Compound	System	Theory	Remark	Bader charge of the Al atom [e]	Total ligand charge from Bader analysis [e]	Al atom outward displacement [Å]	Bond length from the Al atom to its nearest bonded surface atom [Å]	Number of surface atoms still bonded to the Al atom
α-AlF3(01-12) at its sixfold site	top Al atom (originally bonded to 6 F) carrying 3 Br (the surface has 3 F fewer), 1.92 nm² cell	r2SCAN+rVV10	a state may be metastable	2.54	-2.27	0.95	1.85	3
(0001) surface of fluorinated α-Al2O3, 10.2 F atoms/nm²	top Al atom (originally bonded to 3 F and 3 O) carrying 1 CH3CN, in a rebuilt form of the surface, 1.37 nm² cell	r2SCAN+rVV10	the surface has many rebuilt forms, and lower ones may exist	2.62	0.05	0.05	1.77	5